Compound; System; Theory; Remark; Result
antipolar orthorhombic (Pbca) HfO2 with Al on 6.25% of the cation sites and compensating vacancies on 1.56% of the O sites; clamped to the polar phase's (111) plane at -3% biaxial strain, in its own lowest orientation, one quasi-random Hf30Al2O63 cell; r2SCAN+rVV10; -; "mean Bader charge on Al atoms 2.60 e; mean Bader charge on Hf atoms 2.72 e; mean Bader charge on O atoms -1.38 e"
gallium nitride; interstitial calcium (Ca_{i}) diffusion, path: the lowest for long-range travel within one plane, charge +2; DFT (r2SCAN); not checked against measurements; "migration energy E_m at ΔV/V_0 = -1.5% (hydrostatic) 1.319 eV; migration energy E_m at ΔV/V_0 = +1.5% (hydrostatic) 1.256 eV; hopping barrier for (001) biaxial strain of -2% 0.807 eV; hopping barrier for (001) biaxial strain of +2% 1.704 eV; migration energy at -1% strain under uniaxial stress along [100], most favorable orientation 1.207 eV; migration energy at +1% strain under uniaxial stress along [100], most favorable orientation 1.358 eV"
gas-phase dissociative ionization e⁻ + InH(NMe3) → InH + NMe3⁺ + 2 e⁻; -; PBE0-D3(BJ)//ωB97X-D3(BJ); not checked against measurements; minimum energy thermochemically required for the reaction at 0 K 8.09 eV
CH3CHCHC/TiN(100) with mixed N/Ti termination; -; r2SCAN+rVV10//rev-vdW-DF2; the same calculation in rev-vdW-DF2 missed its lab check; formation energy with CH4(g) and H2(g) as reference states 5.32 eV
La2O3(0001) (hexagonal, hydroxylated, 10.0 OH/nm²); butanethiol adsorbed, 1.20 nm² surface unit cell, gas-phase pressure of 10 Pa; transition-state theory on HSE06-D3(BJ)//r2SCAN+rVV10; "not checked against measurements; includes a rearrangement of the surface; the slab has a lower form; the surface has many forms, and lower ones may exist"; common logarithm of the fraction of sites occupied by the intact molecule at equilibrium at 250 °C, disregarding reactions -4.5
gas-phase reaction SiH3(NsBu2) + HF → SiH3F + HNsBu2; -; CCSD(T)//PBE0-D3(BJ); not checked against measurements; reaction enthalpy at 298 K -85.0 kJ/mol
reaction Si2H6* + Cl* → SiH3SiH2* + HCl* on Rh(111) precovered with 6.0 Cl per nm²; slab area 1.01 × 10⁻¹⁴ cm² per cell; rev-vdW-DF2; "this method missed its lab check on clean surfaces' barriers; a bond is so stretched that an adsorbate may be little more than its pieces; an adsorbed state may be short-lived; the path may rise further; only an estimate, as no saddle converged"; reverse barrier referenced to the products adsorbed separately 2.68 eV
reaction CH3OH* + F* → CH3O* + HF* on Ir(111) precovered with 11.6 F per nm²; slab area 1.03 × 10⁻¹⁴ cm² per cell; optB88-vdW//rev-vdW-DF2; "the same calculation in rev-vdW-DF2 missed its lab check on clean surfaces' barriers; only an estimate, as no saddle converged"; "activation energy E_a (reference: reactants adsorbed separately) 0.52 eV; ΔE_a,app (covered − clean), with gas-phase reference states -0.87 eV"
cubic indium(III) oxide; defect pair of a nitrogen substitutional on oxygen and a nitrogen substitutional on oxygen, charge +1, spin 1/2, about C2 symmetry, nucleus: O with 4 In at 2.11 to 2.24 Å, 2.92 Å from the atom with the most spin, mean of 2 alike; hybrid DFT (HSE06); rough, as it's sensitive to the k-mesh; "Fermi contact hyperfine coupling a_iso of ¹⁷O 2.08 MHz; uniaxial hyperfine constant b of the oxygen-17 nucleus (A∥ = a + 2b) -1.24 MHz"
the gas-phase reaction SnH → Sn + H; -; ωB97M-V//PBE0-D3(BJ); spin-orbit coupling is treated only roughly; "bond dissociation enthalpy at 298 K 237.0 kJ/mol; Gibbs energy change on reaction at 298 K and 1 bar 216 kJ/mol; Gibbs energy change on reaction at 500 K and 1 bar 201 kJ/mol; Gibbs energy change on reaction at 700 K and 1 bar 185 kJ/mol"
clean NiAl(110); etch step HBr(g) → Br (on 1 Al and 2 Ni) + H (on 1 Al and 1 Ni) (HBr breaking its H-Br bond), periodic surface cell, 0.92 nm² in area; RPBE//r2SCAN+rVV10; not checked against measurements; "adsorption energy before reaction (negative if bound) 0.01 eV; energy of reaction, separated reactants to product -0.75 eV"
Ga-Zn-O in the amorphous phase (Ga:Zn at. ratio 5:1); "Ga atom (neighbours O at 1.78, 1.84 and 1.85 Å; H at 1.61 Å; nearest metal Ga at 2.80 Å; 1.61 Å from the defect) at an O vacancy holding two H (charge 0; as two H on metals; the missing O was bonded to 3 Ga; nearest metals Ga at 1.6 Å, Ga at 2.0 Å, Ga at 2.1 Å, Ga at 3.5 Å and Ga at 3.5 Å)"; LAK ΔSCF on r2SCAN geometries; "not checked against measurements; a learned potential made the glass"; Ga 2p core-level shift (CLS) from the mean Ga binding energy in the pristine film 0.11 eV